We ran ωB97M-V//ωB97X-D3(BJ) on the gas-phase dissociation Ge(hmds)(OH)⁺ → Ge(hmds)⁺ + OH (hmds: bis(trimethylsilyl)amido) (remark: not checked against measurements) and found that its dissociation energy D_0 is 1.94 eV. We ran ωB97M-V//ωB97X-D3(BJ) on isolated Fe(OAc)3⁺ dissociating to Fe(OAc)2 and OAc⁺ in a rearranged form (remark: not checked against measurements) and found that its dissociation energy D_0 is 1.08 eV.